First-principles data

[r2SCAN] PtMgY₂O₆ in P2₁/c: elastic stiffness C11 = 265 GPa, elastic stiffness C12 = 151 GPa, elastic stiffness C13 = 111 GPa, elastic stiffness C22 = 309 GPa, elastic stiffness C23 = 132 GPa, elastic stiffness C33 = 268 GPa
[r2SCAN] Na₂CN₂ (disodium cyanamide) in C2/m: electron effective mass mn* (density of states) = 0.70 m_0, effective density of states in the conduction band at 300 K = 1.5e+19 per cm³, energy separation to the next conduction band = 3.00 eV, hole effective mass = 3.5 m_0, density of states effective mass of holes = 3.7 m_0, effective DOS Nv (T = 300 K) = 1.8e+20 per cm³
[r²SCAN+rVV10] ScBaTe₃ in Pnma: computed band-gap energy (incl. SOC) = 0.00 eV
[r2SCAN] Rh₆Y₂C in Fm-3m: Fermi-level DOS projected onto Y 4d orbitals (per eV per Y atom) = 0.19, Fermi-level DOS projected onto Rh 4d orbitals (per eV per Rh atom) = 0.85, Fermi-level DOS projected onto C 2p orbitals (per eV per C atom) = 0.14
[r2SCAN] AlCo₄Fe₃ in P4/mmm: site-resolved magnetic moment (Co) = 1.70 μ_B, site-resolved magnetic moment (Al) = -0.09 μ_B
[r2SCAN] titanium dioxide(B): band gap pressure coefficient = 16.0 meV/GPa, computed ∂Eg/∂(ln V) = -3.19 eV, computed direct-gap volume deformation potential aV = -3.45 eV, bulk modulus = 199 GPa [experiment: TiO2 (rutile, P42/mnm): pressure slope of the gap = 11.7 meV/GPa (298 K, direct forbidden edge), bulk modulus = 210 GPa]
[r²SCAN+rVV10] Cu₂Bi₂LaO₄Se₂ in I4/mmm: ε2^inter(3 eV) = 3.0, ε2^inter(5 eV) = 6.4
[r2SCAN] CaRh6Si3As in P-6m2: electric field gradient Vzz at As = 3.46 ×10²¹ V/m², As-site field-gradient asymmetry parameter = 0.00, size of the As NMR quadrupolar coupling CQ = 26.0 MHz, highest zero-field quadrupole resonance frequency of the As nuclei = 13.0 MHz
[r2SCAN] La3Mn2C6 in P63/m: mean La Bader volume = 21.1 Å3, mean Mn Bader volume = 13.4 Å3, mean C Bader volume = 12.6 Å3
[r2SCAN] V3FeRu2 in P4/mmm: nearest-neighbour bond length d(V–Fe) = 2.52 Å, nearest-neighbour bond length d(V–Ru) = 2.57 Å
[r2SCAN] Mo₇Ta in Cmmm: electronic density of states at the Fermi level N(EF) = 0.48 per eV per atom
[r2SCAN] Pd₅SbSe in P4/mmm: reflectivity at 450 nm = 49 %, reflectivity at 550 nm = 51 %, reflectivity at 633 nm = 54 %, reflectivity at 650 nm = 55 %
[r²SCAN+rVV10] PtTa₂Se₄S₂ in C2/m: E_form = -0.84 eV atom⁻¹
[HSE06] Tl3Tm2ScS6 in C2/m (remark: 4f levels left out): computed minimum direct energy gap = 2.36 eV, computed band-gap energy (incl. SOC) = 1.57 eV, computed minimum vertical band gap in the presence of SOC = 2.16 eV
[r2SCAN] AlY₃O₆ in R-3: mean Y Bader volume = 12.7 Å3, mean Al Bader volume = 3.4 Å3, mean O Bader volume = 14.9 Å3
[r2SCAN] Ag2Zn2Ga in C2/c: electric field gradient Vzz at Ag = -0.92 ×10²¹ V/m², Ag-site field-gradient asymmetry parameter = 0.48, electric field gradient Vzz at Zn = 1.37 ×10²¹ V/m², Zn-site field-gradient asymmetry parameter = 0.95, size of the Zn NMR quadrupolar coupling CQ = 4.04 MHz, highest zero-field quadrupole resonance frequency of the Zn nuclei = 1.08 MHz